Calculated properties

Crystal, Functional, Remark, Result
TiW on amorphous ZrO2, r2SCAN, a learned potential made the glass; this method failed a lab check: effective work function on HfO₂, gate electrode EWF 3.72 eV
P42/mnm MoO2(101) on F-43m AlP(110), r2SCAN+rVV10, -, shortest interatomic distance across the interface 1.76 Å; interface dipole Δ -1.51 eV